Calculated properties

With RPBE on r2SCAN+rVV10 geometries, we obtain for a metal–ferroelectric–metal stack (P4mm KNbO₃ (001) film, VN (001) electrodes, short-circuited) (16 cation planes thick, ending in NbO2 below and KO above, rock-salt VN strained to fit the film, started as one domain, polarized away from the top interface) (remark: not checked against measurements; sensitive to the k-mesh; carriers spilled into the film in r2SCAN+rVV10, so barriers and fields reflect a pinned band edge, not the interface) an out-of-plane internal field E_int in the film (positive if parallel to the polarization) of 0.7 MV/cm.

Calculations on the aqueous cleavage of the Hf-O bond of Hf(OH)2F-OHf(OH)3 (a cluster model of HfO2) by H3PO4 (3 further explicit waters, etchant at 1 mol/L, a path on which the metal first binds the new group) with r2SCAN-D4/SMD//B3LYP-D4 (remark: this method missed its lab check; the metal has fewer neighbors than in many solids, so may react far more easily than its film; the metal may hold too few waters; ωB97M-V's barriers on metals are below measured ones; forms with a further bridge, which can be much lower, were left out) yield an activation free energy at 25 °C (largest rise from the reactants or any earlier minimum) of 43.4 kJ/mol and a log10 of the per-bond transition state theory rate in s⁻¹ at 25 °C in 1 M etchant of 5.2.

With rev-vdW-DF2, we obtain for the band of the Si-N stretch of NH2 bonded to Si (mixed with the motion of the slab's own bonds; the higher in wavenumber of 2 such; one mode per cell) at the reacting site after the step N-H* + HfCl4 → N-HfCl3* + HCl on amorphous Si3N4 with 4.3 NH2 and 4.3 NH per nm² (1.2 nm² cell) (remark: not checked against measurements; one small patch, and a learned potential made the glass; the product may have lower forms) an infrared intensity I⊥ (per cell, field perpendicular to the surface plane) of 24 km/mol.

With DD-PBE0 on HSE06 geometries, we obtain for the Ti-Sc pair (Ti_Hf–Sc_Hf) in o-HfO₂ in No. 29 (charge 0, spin 1/2, about C1 symmetry, nucleus: Ti with 7 O at 1.98 to 2.28 Å, part of the defect, 2.03 Å from the atom with the most spin) (remark: not checked against measurements; a lower, rearranged state exists; the electron may be partly the host's own) a ⁴⁷Ti QCC of 22.7 MHz.

With r2SCAN+rVV10, we obtain for initially clean Rh(111) after adsorption of 8.0 O atoms per nm² (simulation cell with a 0.75 nm² cross-section parallel to the surface) (remark: r2SCAN+rVV10's magnetism here may be an artefact) a no. of broken back bonds (whole cell) of 0.

With DFT (r2SCAN), we obtain for a free-standing 1.05 nm diameter [010] nanowire of Ni2Si in Pnma (30 atoms per repeat, as Ni20Si10) (remark: not checked against measurements; magnetic here, unlike the bulk, perhaps spuriously) an E − E_bulk per atom at 0 K of 0.602 eV atom⁻¹ and an excess energy per unit nominal surface area at 0 K of 2.37 J/m^2.

Calculations on V_O defect in the interface region of a-Hf₀.₅Zr₀.₅O₂ on a-SiO₂ (5.4 Å into the amorphous SiO2 from interface 1, total charge 0, reaction: Si-Si + H2 → Si-H + H-Si) with HISS (remark: one path at one site in one model; the products have a lower arrangement; not checked against measurements) yield a ΔEFS vs. neutral site + H₂(g) of 1.61 eV.

Calculations on H-substituted Zn₂SnO₄ (P₄₁₂₂) (1.56% O-site substitution, [H] = 7.7×10²⁰ cm⁻³) (periodic dopant array (neutral), site among 3 Zn and 1 Sn, lattice not relaxed for doping (undoped r2SCAN), site symmetry 1, without SOC) with DFT (r2SCAN) (remark: not checked against measurements; the Fermi level is uncertain) yield an electron Fermi energy referenced to the conduction band edge of 0.818 eV.

With DFT (r2SCAN), we obtain for the O-S pair (Oᵢ–S_Si) in Si (spin magnetic moments of 0 and 1 μB in charge states +2 and +1, respectively) (remark: other motions may carry the capture; the carrier moves to other atoms on the way, and a lower barrier may exist; such barriers missed their lab check, and real ones can be far lower) a Marcus barrier height for electron trapping at the defect with charge +2 of 0.34 eV.

Calculations on Mo at the Ge position in rutile GeO₂ in No. 136 (charge 0, spin 1, about D2h symmetry, nucleus: Ge with 6 O at 1.86 to 1.91 Å, 3.47 Å from the atom with the most spin, mean of 4 alike) with DD-PBE0 on HSE06 geometries yield a ⁷³Ge NQCC (eQV_zz/h) of 18.8 MHz and a Voronoi spin population of the atom of 0.005 electrons.

With HSE06 on r2SCAN+rVV10 geometries, we obtain for the polar Pca2₁ phase of HfO₂ with 12.5 cat.% Gd and compensating vacancies on 3.12% of O sites (epitaxially strained to the (111) plane of the polar phase at -2% biaxial strain, in its own lowest-energy orientation, single Hf₂₈Gd₄O₆₂ SQS) (remark: not checked against measurements; 4f levels left out) a highest occupied energy level vs. that of the ferroelectric Pca2_1 film, aligned on the anions of 0.00 eV and an E_CBM − E_CBM(polar Pca21 film), aligned at the anions of 0.00 eV.

With DFT (r2SCAN), we obtain for the 18 non-hydroxyl O atoms (those within 4 Å of the defect) at an O vacancy holding two H (charge +2; as one H on metal and a hydroxyl; the missing O was bonded to 2 In and 1 Ga; nearest metals Ga at 1.9 Å, In at 2.7 Å, Ga at 3.0 Å, Ga at 3.2 Å and In at 3.4 Å) in a-In-Ga-O (cation ratio In:Ga = 1:2) (remark: not checked against measurements; a learned potential made the glass; without the cell's charged background, about 0.2 eV higher per unit of positive charge) an average defect-induced change in the initial-state O 1s binding energy of the same atoms of 0.16 eV.

Calculations on the band of the symmetric Si-C stretch of CH3 bonded to Si (one mode per cell) at the reacting site after the step O-H* + SiMe3(NMe2) → O-SiMe3* + HNMe2 on α-cristobalite SiO2(101) with 4.9 single silanols per nm² (1.6 nm² cell) with rev-vdW-DF2 (remark: the product may have lower forms) yield a mean bond distance of the stretching bonds of 1.872 Å.

Calculations on Mg randomly substituted for Al in Al₂Cu in No. 140 (6.2 defects per 100 lattice sites, i.e. 9% of the Al sublattice) with DFT-PBEsol yield a root-mean-square displacement of atoms from their ideal lattice positions of 0.07 Å and a maximum principal strain of any cell against the equal-volume ideal crystal, uncertainty up to 2 percentage points of 0.8 %.

With DFT (r2SCAN), we obtain for H interstitial near the interfaces of Hf₀.₅Zr₀.₅O₂ on SiO₂ on Si(001) (0.7 Å into the amorphous SiO2 from interface 2, the first interface of SiO2 with Hf0.5Zr0.5O2, bonded to 1 O at charge +1, bonded to 1 Hf + 1 Zr at charge -1) (remark: one site in one model; its depth differs with its charge; the same calculation in HSE06 missed its lab check) a trap energy ET − EV for the +1/-1 transition, referenced to the Si valence band of 0.21 eV.

Calculations on thermal-mode ALD of Al₃Ti, step 1 Ti(CH₃)Cl₃, step 2 AlH(CH₃)₂, on the Al-terminated Al₃Ti(110) growth surface (doses: 10 Pa for 2 s then 100 Pa for 10 s, with 5 s purges) with a mean-field microkinetic model on optB88-vdW//rev-vdW-DF2 (worse than guessing on published processes) (remark: this model missed its lab check; growth from the precursor alone may be false; the model has no sink for the precursor's carbon, so any that stays limits growth; saturation is unsure, as dense layers rebuild the surface; the cycles deposit an excess of the co-reactant's metal, with solid C favoured; the co-reactant alone keeps depositing its own metal) yield a net Ti loading per cycle at T = 400 °C of 0.00 atoms/nm².